DFT results

[HSE06] Y_Hf near the a-HfO2/a-InGaZn4O7 interface, 0.7 Å into the amorphous HfO2 from interface 1, at a site bonded to 5 O (remark: one site in one model; a metastable level; this method missed its lab check; includes rebonding): E − EV of amorphous InGaZn4O7 for the vertical -1 → 0 transition = 0.31 eV, energy gained by relaxing the defect in charge state 0 from the geometry of charge state -1 = 1.28 eV, ΔQ between the relaxed geometries of charge states 0 and -1 = 5.7 amu^½ Å
[RPBE] single zinc adatom at an A-type step, with its square microfacet, on Ni(111): distance to the closest Ni atom at the foot of the step = 2.48 Å, q_Bader at the step foot = 0.23 e, absolute Hirshfeld spin moment at the foot of the step = 0.06 μB
[r2SCAN] W (space group Im-3m), ordered alloy with As on 1 of 16 W sites, neutral W15As cell of symmetry Pm-3m, in tension along [100], other stresses relaxed: transverse strain along [010] at 14.2% tensile strain = -4.5 %, transverse strain along [010] at 15% tensile strain = -4.8 %, transverse strain along [010] at 16.2% tensile strain = -5.3 %, transverse strain along [010] at 17.5% tensile strain = -5.8 %
[HSE06] monoclinic Ga2O3, Be-Fe pair (BeGa–FeGa), charge -1, spin 5/2, on the Ga site with 4 O at a mean 1.84 Å and the Ga site with 6 O at a mean 2.00 Å, about C1 symmetry, nucleus: O with 1 Be at 1.69 Å, 1 Fe at 1.91 Å and 1 Ga at 1.93 Å, 1.91 Å from the atom with the most spin: local p-channel spin population (PAW-sphere projection) = 0.163 electrons
[r2SCAN] F at the (11-24)[1-100] symmetric tilt grain boundary in hcp Ru, substituting for Ru, 3.1 solute atoms per nm²: shortest F–Ru interatomic distance = 2.05 Å, net Bader charge of the F solute atom = -0.71 e, GB expansion along the plane normal, referenced to the clean GB = -0.13 Å
[r2SCAN] amorphous InGaZnO_x (In/Ga/Zn molar ratio 1/3/6), Zn atom (bonded to 4 O; 2.64 Å from the defect) at interstitial H (charge -1; as a hydroxyl; nearest metals Zn at 2.4 Å, Ga at 2.4 Å, Zn at 2.5 Å, Zn at 2.6 Å and Ga at 2.6 Å) (remark: such values missed their lab check; a learned potential made the glass; metals trap two of the electrons, and in HSE06 such forms are almost never as stable as charge +1; includes a lasting rearrangement of the glass; the sign means little, as η is near 1): ⁶⁷Zn quadrupole coupling C_Q (eQV_zz/h) = -23.2 MHz, quadrupolar asymmetry parameter ηQ = 0.98
[LAK on r2SCAN geometries] cubic ZnS (F-43m) doped with Ga on 3.12% of the Zn sites (8.0×10²⁰ cm⁻³), periodic array of neutral dopants, at the undoped r2SCAN lattice, no spin-orbit coupling (remark: not checked against measurements): theoretical band center of the majority-spin Ga s states within the gap relative to E_VBM = 2.70 eV, theoretical bottom of the majority-spin gallium s level in the gap above the valence band edge = 2.54 eV, theoretical upper edge of the majority-spin gallium s level in the band gap above the valence-band maximum = 2.74 eV, occupancy of the majority-spin Ga s-like gap state = 100 %, share on Ga of the majority-spin Ga s level in the gap = 40 %
[r2SCAN+rVV10] borophosphosilicate glass with three B and two P to 14 Si (modelled as Si28B6P4O75), reaction P=O + H2 → P(H)-OH of one molecule with one P=O bond, at one 1.46 Å bond picked as typical, with the attacked P bonded to 4 O, and the double bond's O to 1 P (remark: the glass is a bond-switching model): ΔE_ZPE (free gas + empty glass → pre-reactive complex) = 0.08 eV, zero-point energy (ZPE) contribution to the transition state energy, referenced to the isolated molecule and the empty glass = 0.12 eV, ΔZPE of reaction (vs. free molecule + bare glass) = 0.31 eV
[DD-PBE0 on HSE06 geometries] alpha-Al2O3, Si-Zn pair (SiAl–ZnAl), charge -1, spin 1/2, about C1 symmetry, nucleus: O with 1 Si at 1.74 Å and 3 Al at 1.88 to 2.09 Å, 1.74 Å from the atom with the most spin (remark: this charge is never the stable one; the sign means little, as η is near 1): electric quadrupole interaction constant eQV_zz/h of O-17 = -2.89 MHz
[ωB97M-V//ωB97X-D3(BJ)] the gas-phase ion-pair formation e⁻ + W(C2Me2)(CO)5 → W(C2Me2)(CO)4⁻ + CO⁺ + e⁻, C2Me2: 2-butyne (remark: not checked against measurements): thermochemical threshold Eth(0 K) = 14.04 eV
[r2SCAN+rVV10 on rev-vdW-DF2 geometries] bare ZrN(100), ordered monolayer of the phosphonic acid C4H11O3P (R-PO(OH)2 → RPO3H* + ½ H2, R = butyl), 4.77 molecules per nm², 1 per cell (remark: not checked against measurements): grafting energy per molecule from the vapour onto the ungrafted surface (favourable when negative) = -4.46 eV, substrate workfunction (WF) before SAM deposition = 2.28 eV
[r2SCAN ΔSCF on r2SCAN+rVV10 geometries] adsorbate-free Mo (110) facet, Cl atom (bonded to W) of intact adsorbed WCl5, coverage 0.89 per nm² (remark: not checked against measurements; at best metastable, as a reacted form is lower): Cl 2p3/2 BE shift, initial-state part (adsorbate-free surface WF added, reference: Cl bonded to H in gas-phase HCl) = -1.72 eV
[r2SCAN+rVV10//rev-vdW-DF2] Ni2Al3(10-11)-Al surface carrying an atomic O adlayer, 1.21 nm² cell (remark: not checked against measurements; the surface itself rearranges): adsorbate formation energy averaged over the layer, 6.6 nm⁻², with the chemical potential set by O2(g) = -4.67 eV, adsorbate formation energy averaged over the layer, 12.4 nm⁻², with the chemical potential set by O2(g) = -4.56 eV
[r2SCAN+rVV10] monoclinic HfO2(-111), bare, reaction BCl3 → BCl2* + Cl* (dissociative adsorption), 1.31 nm² cell: saddle-point distance R(B···O) of the bond formed in the reaction = 1.35 Å, saddle-point distance R(Cl···Hf) of the bond formed in the reaction = 2.56 Å, TS bond length of the scissile B-Cl bond = 2.43 Å
[transition-state theory with Eckart tunneling on PBE0-D3(BJ)//ωB97X-D3(BJ)] gas-phase ligand-exchange reaction Rh(acac)(1,5-cod) + SiH2I2 → Rh(1,5-cod)I + SiH2IOC(CH3)(CHC(CH3)(O)), acac: acetylacetonate, cod: 1,5-cyclooctadiene (remark: not checked against measurements): log10 rate constant (cm3 molecule-1 s-1, 100 °C, high-P limit) = -22.9, log10 rate constant (cm3 molecule-1 s-1, 200 °C, high-P limit) = -21.6, log10 rate constant (cm3 molecule-1 s-1, 300 °C, high-P limit) = -20.8, log10 rate constant (cm3 molecule-1 s-1, 400 °C, high-P limit) = -20.2
[r2SCAN] Sn on Ga's site with added H near the interface of amorphous SiO2 on β-Ga2O3(-201), 2.6 Å into the β-Ga2O3 from interface 1 (remark: one site in one model; not checked against measurements): binding energy (positive if bound) relative to interstitial H 5.2 Å into the β-Ga2O3 (Fermi level at the VBM of β-Ga2O3) = -0.36 eV, binding energy (positive if bound) relative to interstitial H 5.2 Å into the β-Ga2O3 (Fermi level at mid-gap of β-Ga2O3) = -0.36 eV
[r2SCAN] amorphous InGaZnO_x (In/Ga/Zn molar ratio 5/1/6), O atom (bonded to 2 In and 2 Zn; 3.99 Å from the defect) at interstitial H (charge +1; as a hydroxyl; nearest metals Ga at 2.6 Å, In at 2.7 Å, In at 2.8 Å, In at 2.9 Å and Zn at 3.3 Å) (remark: not checked against measurements; a learned potential made the glass; without the cell's charged background, about 0.2 eV higher per unit of positive charge; with the core hole its sign may differ): initial-state O 1s core-level binding energy shift relative to the O average in the defect-free film = -0.02 eV, O 1s binding energy shift in the initial-state approximation, relative to the same atom without the defect = 0.15 eV
[PBEsol] SiO2 (amorphous, surface OH: 4.1 nm⁻²), band of the Si-O stretch of OH bonded to Si (mixed with the Si-O stretch of O bonded to Ru and Si; the highest in wavenumber of 3 such; one mode per cell) at the reacting site after the step O-H* + O-Ru(C5H5)* → (O)2Ru* + CpH (earlier: RuCp2 binds at O-H and loses Cp as CpH), 1.5 nm² cell (remark: one small patch, and a learned potential made the glass; the product may have lower forms): mean bond distance of the stretching bonds = 1.610 Å
[ωB97X-D3(BJ)] gas-phase Hf(CH3O)4 + GeH4 ligand-exchange product complex before dissociation into HfH(CH3O)3 and GeH3OCH3, singlet: r(Hf–O) of the scissile bond = 2.27 Å, Mayer bond order (MBO) of the Hf–O bond cleaved during the reaction = 0.31, r(Ge–H) of the scissile bond = 2.54 Å, Mayer bond order (MBO) of the Ge–H bond cleaved during the reaction = 0.10, Hf-H bond distance (bond that forms during the reaction) = 1.91 Å, hafnium-hydrogen bond order from Mayer analysis for the bond that the reaction forms = 0.84
[rev-vdW-DF2] reaction Ti(CH3)2Cp2* → Ti(CH3)Cp2* + CH3* on N/Ti-terminated TiN(100) (remark: the barrier may be too low, as DFT didn't follow the whole path): r(Ti···C) of the scissile bond in the transition structure = 3.49 Å, absolute value of the transition-state imaginary frequency, frozen slab = 59 cm^-1, q_Bader(ads) at the TS = -0.56 e, ZPE(TS) − ZPE(reactant state) = -0.06 eV
[HSE06 ΔSCF on r2SCAN+rVV10 geometries] pristine monoclinic ZrO2(-111), N atom (bonded to N and C, and to Zr of the surface) of intact adsorbed benzotriazole, coverage 0.75 per nm² (remark: not checked against measurements; less sure, as electrons probably drifted into a level that the hole pulls down): core-level N 1s binding-energy shift (relative to N bonded to N and C in gaseous benzotriazole) = 0.71 eV
[HSE06 on r2SCAN geometries] amorphous oxide of In and Ga in the atomic ratio 1:5, O atom (bonded to 1 In and 2 Ga at 1.80 to 2.23 Å), defect-free, quenched sample 4 (remark: such values missed their lab check; a learned potential made the glass): ¹⁷O quadrupole coupling C_Q (eQV_zz/h) = 5.29 MHz
[HSE06 on r2SCAN+rVV10 geometries] zinc blende AlN with Li on 16.7% of the cation sites and P on 16.7% of the cation sites, stress-free, one quasi-random Al32Li8P8N48 cell (remark: not checked against measurements): total energy difference with respect to the wurtzite phase = -45.0 meV per formula unit
[B2GP-PLYP-D3(BJ)//ωB97X-D3(BJ)] gas-phase ion-pair formation e⁻ + YH(NEtMe)2 → Y(NEtMe)2⁺ (rearranged) + H⁻ + e⁻ (remark: not checked against measurements): thermochemical threshold Eth(0 K) = 7.26 eV
[HSE06] 4H-SiC (space group P63mc), Ge on Si's site next to Ti on Si's site, on the hexagonal site of Si and the quasi-cubic site of Si, net spin 0 μB at charge 0 and 1 μB at charge -1 (remark: the pair isn't bound at some charges; such values missed their lab check): emission FWHM at 0 K for hole capture in charge state -1 = 0.40 eV
[r2SCAN+rVV10] GaN (0001) growth surface, 2×2, with N adatoms and H surface coverage, reaction AlCl3(g) + H* → AlCl2* + HCl(g) (exchange with a surface group; the molecule's Cl atom bonds to the surface group's H atom, and the rest of the molecule stays on the surface) at a surface N adatom, 1.05 nm² cell (remark: not checked against measurements): reactant adsorption energy (negative if bound) = -3.50 eV, reaction energy after desorption of the gaseous product, relative to the separated reactants = 0.30 eV
[transition-state theory with Eckart tunneling on PBE0-D3(BJ)//ωB97X-D3(BJ)] gas-phase reaction of Al(N(CH3)2)3 with atomic hydrogen to form Al(CH3NCH2)(N(CH3)2)2 and H2: log10 rate constant (cm3 molecule-1 s-1, 100 °C, high-P limit) = -10.3, log10 rate constant (cm3 molecule-1 s-1, 200 °C, high-P limit) = -10.2, log10 rate constant (cm3 molecule-1 s-1, 300 °C, high-P limit) = -10.2, log10 rate constant (cm3 molecule-1 s-1, 400 °C, high-P limit) = -10.1
[TASK] Ni on Si's site near the interface of pseudomorphic Si0.75Ge0.25 on Si(001), 2.1 Å into the Si0.75Ge0.25 from interface 1, at a site bonded to 4 Si (remark: one site in one model): (0/-1) charge transition level above the VBM of Si0.75Ge0.25 = 0.30 eV, (-1/-2) charge transition level above the VBM of Si0.75Ge0.25 = 0.73 eV
[optB88-vdW//rev-vdW-DF2] splitting of adsorbed HCN into adsorbed CH and one nitrogen adatom on Si-terminated NbSi2(10-12) with silicon predeposited at an areal density of 3.9 atoms/nm², 1.53 nm² cell (remark: not checked against measurements; the surface itself rearranges; an adsorbed state may be short-lived; the search may have missed a lower arrangement of the layer): energy change of the surface reaction, each species adsorbed on its own = -1.02 eV
[r2SCAN + transition-state theory with a kT/h prefactor] threefold-coordinated Ga atom with one dangling bond and three N neighbours, near the interface between Al2O3 and Al0.25Ga0.75N(0001), 0.9 Å into the Al0.25Ga0.75N from interface 1, the Ga face, (0001), of Al0.25Ga0.75N against Al2O3, total charge 0, reaction: among the atoms of Ga-F + H2O, a step that breaks Ga-F, O-Al, Al-F and O-H and forms O-H, Al-O and Al-F (remark: one path at one site in one model; a more direct path may be much lower; not checked against measurements): log10 of the backward rate constant in s⁻¹, including ZPE correction, at 125 °C = 0.0, log10 of the backward rate constant in s⁻¹, including ZPE correction, at 400 °C = 5.5
[r2SCAN] a Ga vacancy near the interface of SiO2 on the polar faces of GaN, 6.0 Å into the GaN from interface 1, the Ga face, (0001), of GaN against SiO2, at a site bonded to 4 N (remark: one site in one model; shallow levels aren't counted; the defect moves or rebonds away from this site): thermodynamically stable charge state for EF at the GaN valence band maximum = 3 e, stable charge state at the CBM of GaN = -3 e
[HSE06 on r2SCAN+rVV10 geometries] S-doped layered hexagonal Zn0.67Mg0.33O, held flat, with S on 8.33% of anion sites, stress-free, one quasi-random Zn32Mg16O44S4 cell (remark: not checked against measurements): total energy difference with respect to the wurtzite phase = 116.0 meV per formula unit